Calculated properties

When La2NiCuZn4 (Amm2) is calculated with DFT (PBE), the shear modulus is 27 GPa and the Young's modulus is 73 GPa.
We ran r2SCAN meta-GGA on MoZn7 (Fm-3m) (non-spin-polarized) and found that its density is 8.05 g/cm³, its cohesive energy is 2.01 eV/atom and its states at Fermi level is 0.27 per eV per atom.
We ran r2SCAN meta-GGA on Mg3WN4 (Pmn21) and found that its magnetic moment is 0.00 μB/atom.
When spinel ZnGa2O4 (Fd-3m) is calculated with r²SCANh, the calculated least direct gap is 4.41 eV, the density is 6.24 g/cm³ and the energy above competing phases is -55 meV/atom. Experimentally, it has a density of 6.15 g/cm³.
When Rb4Cu4Br8Cl3 (P4/mmm) (non-spin-polarized) is calculated with r²SCAN+rVV10, the density is 4.42 g/cm³, the cohesive energy is 3.06 eV/atom and the states at Fermi level is 0.276 per eV per atom.
When CrVTe2I (Pnma) is calculated with r2SCAN meta-GGA, the energy above competing phases is 51 meV/atom.
We ran r2SCAN meta-GGA on Mn3FeIr6 (P4/mmm) and found that its volume is 13.6 Å³/atom.
We ran a learned potential, on a structure that the potential relaxed and DFT didn't on Tb2NiAl4 (Amm2) and found that its volume by a learned potential, on a structure that it relaxed and DFT didn't is 19.38 Å³ per atom, its formation energy by a learned potential, on a structure that it relaxed and DFT didn't is -0.438 eV per atom and its energy above rivals by a learned potential, on a structure that it relaxed and DFT didn't is 174 meV per atom.
We ran r2SCAN meta-GGA on MnSe (P-3m1) and found that its largest atomic moment is 4.21 μB, its magnetisation is 0.00 T and its lead of parallel spins over the best other order is -145 meV per magnetic atom.
When Sr2CuTeO6 (I4/m) is calculated with r2SCAN meta-GGA, the spin polarisation of a current along its best direction is 0.0 %, the largest altermagnetic splitting is 0.00 eV and the mean altermagnetic splitting is 0.000 eV.
When Ni2PtAl3 (P-3m1) is calculated with r2SCAN meta-GGA, the magnetic moment is 0.00 μB/atom.
We ran r2SCAN meta-GGA on LaIr3Ga2 (P6/mmm) and found that its density is 13.40 g/cm³, its energy above competing phases is -53 meV/atom, its cohesive energy is 5.91 eV/atom and its states at Fermi level is 0.56 per eV per atom.
We ran r²SCAN+U on MnSO3·H2O (Ama2) and found that its largest atomic moment is 4.25 μB, its magnetisation is 0.00 T and its lead of parallel spins over the best other order is -3.9 meV per magnetic atom.
When MgMnCo4 (F-43m) is calculated with DFT (PBE), the formation energy is 0.03 eV/atom.
We ran r2SCAN meta-GGA on NaCa3OsO6 (R-3c) and found that its formation energy is -2.47 eV/atom.
We ran r2SCAN meta-GGA on ScNiAl2 (Cmcm) and found that its shear modulus is 72.9 GPa and its Young's modulus is 180 GPa.
We ran r²SCAN+U on Ba2CrOsO6 (P-6m2) and found that its volume is 13.5 Å³/atom.
We ran r²SCAN+U on Fe2Mo3O8 (P63mc) and found that its largest altermagnetic splitting is 0.04 eV, its mean altermagnetic splitting is 0.004 eV and its lead of the best altermagnetic order over the best other is 0.2 meV per magnetic atom.
We ran r2SCAN meta-GGA on Mg2ZnN2 (I4/mmm) and found that its density is 3.97 g/cm³ and its cohesive energy is 3.50 eV/atom.
When Ga2SiBr6 (P-1) is calculated with r²SCAN+D4, the calculated band gap is 3.29 eV.
When Co3Ni2Pt (C2/m) is calculated with r2SCAN meta-GGA, the largest atomic moment is 2.03 μB, the magnetisation is 1.25 T, the size of the spin polarisation at Fermi level is 70 % and the lead of parallel spins over the best other order is 106 meV per magnetic atom.
We ran r2SCAN meta-GGA on V2CO (R-3m) (non-spin-polarized) and found that its volume is 9.2 Å³/atom.
We ran r²SCAN+D4 on TiNbO4 (P-1) and found that its formation energy is -3.11 eV/atom.
When BeSiN2 (Cm) is calculated with HSE06 hybrid DFT, the formation energy is -1.27 eV/atom.
When PbGd2O2 (I4/mmm) is calculated with r2SCAN meta-GGA, the volume is 21.3 Å³/atom.
We ran DFT (PBE) on FeAu3Zn2 (P-3m1) and found that its formation energy is -0.08 eV/atom.
When Li5BO4 (I41/amd) is calculated with HSE06 hybrid DFT, the calculated least direct gap is 6.41 eV.
We ran G0W0 from r²SCAN (with r²SCAN's spin-orbit coupling added) on KAgF4 (I4/mcm) and found that its calculated least direct gap by G0W0 with spin-orbit coupling is 5.93 eV and its calculated excess of the least direct gap over the band gap by G0W0 with spin-orbit coupling is 0.10 eV.
When LaSbSiO6 (P312) is calculated with QSGW, the calculated band gap is 7.84 eV.
We ran r2SCAN meta-GGA on Hf2OsIr5 (I4/mmm) and found that its density is 20.41 g/cm³, its energy above competing phases is 56 meV/atom, its cohesive energy is 7.77 eV/atom and its states at Fermi level is 0.71 per eV per atom.
When RbFe2As2 (I4/mmm) is calculated with DFT (PBEsol), the volume is 19.7 Å³/atom.
We ran HSE06 hybrid DFT on NaAuTe (P63/mmc) and found that its calculated band gap is 0.00 eV.